{"formula": "isolated neutral Zn–Hg atom pair", "case": "lowest electronic state found, unrestricted calculation", "xc": "scalar-relativistic ωB97M-V", "remark": "unlike r2SCAN's", "N↑ − N↓ at 1.3 Å separation": 0.00}
{"formula": "wurtzite-type AlN with scandium substituted on 8.33% of the cation sites", "case": "(0001) layer biaxially strained by -2%, one Al44Sc4N48 quasirandom cell, no configurational averaging", "xc": "DFT (PBEsol)", "remark": "the same calculation in r2SCAN+rVV10 missed its lab check", "thickness-mode electromechanical coupling coefficient kt² [%]": 5.5}
{"formula": "the reaction Rh(MeCp)(chd)* + O* → Rh(cyclo[CH2CHCHCHCHCH])(MeCp)* + OH* on Rh(111)", "case": "chd: 1,3-cyclohexadiene", "xc": "optB88-vdW//rev-vdW-DF2", "remark": "the same calculation in rev-vdW-DF2 missed its lab check", "transition-state energy relative to the separately adsorbed reactants [eV]": 1.18}
{"formula": "glassy phosphosilicate network of composition Si32P4O74 with 0.125 P atoms per Si", "case": "reaction Si-O + NH3 → Si-NH2 + H-O of one molecule with one Si-O bond, one bond chosen as representative, 1.61 Å long, coordination 4 O at the attacked Si and 2 Si at the leaving O, angle at that O 156°", "xc": "r2SCAN+rVV10", "remark": "the glass is a bond-switching model", "ZPE correction to the energy of the reactant complex (relative to the isolated molecule and pristine glass) [eV]": 0.10}
{"formula": "the gas-phase insertion TiCl4 + SiCl2 → Ti(SiCl3)Cl3", "xc": "ωB97X-D3(BJ)", "internuclear separation of the reacting Ti–Cl bond in the first reactant [Å]": 2.16, "Mayer bond order of the first reactant's reacting titanium–chlorine bond": 1.20, "Hirshfeld charge q_Ti in reactant 1 [e]": 0.42}
{"formula": "hydroxylated monoclinic ZrO2(001), with 7.5 bridging OH per nm²", "case": "reaction O-H* + O-Hf(C5H5)(NMe2)2* → (O)2Hf(C5H5)(NMe2)* + HNMe2 (later ligand exchange; following O-H* + HfCp(NMe2)3 → O-Hf(C5H5)(NMe2)2* + HNMe2; the grafted Hf is bonded to two O and one OH of the surface), 1.07 nm² cell", "xc": "r2SCAN+rVV10", "transition-state interatomic distance of the H–N bond made in the reaction [Å]": 1.41, "R(O-H) in the transition-state geometry, bond broken [Å]": 1.15, "R(Hf-N) in the transition-state geometry, bond broken [Å]": 2.30, "lower bound on ν‡ (imaginary mode, absolute value) [cm⁻¹]": 645}
{"formula": "low-density a-InGaZnO4 model with ρ = 5.24 g·cm⁻³", "case": "Ga atom (neighbours O at 1.81, 1.83 and 1.83 Å; H at 1.64 Å; nearest metal Zn at 2.68 Å; 1.64 Å from the defect) at an O vacancy holding one H (charge +1; as H on metal; the missing O was bonded to 2 Ga and 1 Zn; nearest metals Ga at 1.8 Å, Ga at 1.9 Å, Zn at 2.6 Å, Zn at 3.0 Å and Zn at 3.2 Å)", "xc": "LAK on r2SCAN geometries", "remark": "such values missed their lab check; a learned potential made the glass; the sign means little, as η is near 1", "NQCC C_Q for Ga-71 [MHz]": -4.9, "η (EFG)": 0.89}
{"formula": "amorphous SiO2 with a surface F coverage of 4.1 nm⁻²", "case": "etch step (*O)2SiF2 + HF(g) + H2O(g) → (*O)SiF3 + *OH + H2O(g) (HF breaking the Si-O back bond, with H2O as the proton's relay), site: Si, initial bonds: F 1.56 Å, F 1.58 Å, O 1.60 Å, O 1.61 Å, bond broken: 1.61 Å, cell area: 1.45 nm²", "xc": "transition-state theory on HSE06-D3(BJ)//r2SCAN+rVV10 with a ωB97M-V cluster correction", "remark": "r2SCAN+rVV10 missed its lab check on barriers; one patch of a glass that a learned potential made; one site of one small amorphous model; the products lie above the transition state; the surface is metastable, as it has a lower form", "log₁₀[k(25 °C)/s⁻¹] for reaction from the adsorbed complex": 4.9, "log₁₀[k(250 °C)/s⁻¹] for reaction from the adsorbed complex": 7.3, "log₁₀[k(600 °C)/s⁻¹] for reaction from the adsorbed complex": 8.5}
{"formula": "4H-SiC", "case": "point defect Va_C, 4H polytype, charge -1, spin 1/2, on the quasi-cubic site of C, about Cs symmetry, nucleus: Si with 4 C at 1.88 to 1.90 Å, 3.11 Å from the atom with the most spin, mean of 2 alike", "xc": "r2SCAN on HSE06 geometries", "site spin magnetisation (Voronoi-cell integration) [electrons]": 0.019}
{"formula": "Pd/Si-terminated Fe2P-type Pd2Si(0001) with one adsorbed O atom per cell", "case": "cut with its top layer 1.75 Å above the next (Pd/Si) layer, termination variant 1, 145 Å² surface cell", "xc": "LAK + Boltzmann transport", "remark": "the same calculation in r2SCAN missed its lab check on pure metals", "surface diffuseness 1 − p (0 = fully specular)": 0.318, "dρ/d(1/t) per surface in the thick-film limit [μΩ cm nm]": 15.28, "effective diffuse-scattering area per defect [Å²]": 37.6, "defect contribution to resistivity times film thickness, relative to the clean surface and normalized to 1 defect/nm² [μΩ cm nm]": 18.10}
{"formula": "gaseous MoCpMe2", "case": "name: (cyclopentadienyl)dimethylmolybdenum", "xc": "ωB97M-V//ωB97X-D3(BJ)", "remark": "not checked against measurements; a ground state's spin is unsure", "vertical IP [eV]": 6.97, "adiabatic IP [eV]": 6.22, "EA_v [eV]": 0.77, "adiabatic electron affinity (EA_a) [eV]": 0.87, "vertical detachment energy of the anion [eV]": 0.90}
{"formula": "additional O atom in a-Ta4N5", "case": "mean of the model structures", "xc": "DFT (r2SCAN)", "remark": "not checked against measurements; a lower path may have been missed; a learned potential made the glass", "zero-point correction to the activation energy of permeation (from triplet O2 gas) [eV]": 0.03}
{"formula": "pristine (-111) facet of m-HfO2", "case": "C atom (in C4H10N; bonded to 3 H and C; one of 3 alike) of reacted SiH2(NHtBu)2 (split into C4H12NSi (on Hf and O) and C4H10N (on Hf)), coverage = 0.76/nm2", "xc": "PBEsol ΔSCF on r2SCAN+rVV10 geometries", "remark": "not checked against measurements; other products may be lower", "core-level C 1s binding-energy shift (relative to C bonded to 3 H and C in gaseous SiH2(NHtBu)2) [eV]": -0.21}
{"formula": "clean, distorted cubic TaN(100) surface", "case": "surface Ta atom (bonded to 5 N, and to Cl of the adsorbate; 0.6 Å below the adsorbate-free surface's top heavy atom; one of 2 alike) beside intact adsorbed AlCl3, coverage = 0.65/nm2", "xc": "PBEsol ΔSCF on r2SCAN+rVV10 geometries", "remark": "its lab check passed, but had no case like this; the thin slab distorts; the surface is metastable, as it has a lower form; the slab is probably too thin, so it may be 0.4 eV off; its calibration, in a metal, may not carry over", "Ta 4f7/2 XPS peak position on a Fermi-referenced binding-energy scale calibrated with one measured line [eV]": 23.76}
{"formula": "free-standing (101) slab of polar orthorhombic (Pca21) Hf0.5Zr0.5O2 with 8 cation layers", "case": "[001] polar axis, Hf and Zr on alternating atomic planes, adsorption of 4 H2O per face plus transfer of 1 H⁺ from the positive to the negative face in each 37 Å² cell", "xc": "one-shot HSE06 on r2SCAN+rVV10 orbitals and geometries", "remark": "this method missed its lab check; some molecules are loosely bound and turn easily; sensitive to the arrangement of H; the k-mesh can miss a band edge", "ionisation energy from the bulk band edge (polarisation's positive face) [eV]": 7.04, "IP (bulk VBM, P⁻ surface) [eV]": 5.71}
{"formula": "intermediate of the gas-phase ligand exchange Cu(Me-amd) + Zn(C2H5)2 → Cu(C2H5) + Zn(Me-amd)(C2H5)", "case": "singlet, with both the old and the new bonds; Me-amd: N,N'-dimethylacetamidinate", "xc": "ωB97M-V//ωB97X-D3(BJ)", "remark": "not checked against measurements", "H(298 K) − ΣH(free reactants, 298 K) [kJ/mol]": -186.9}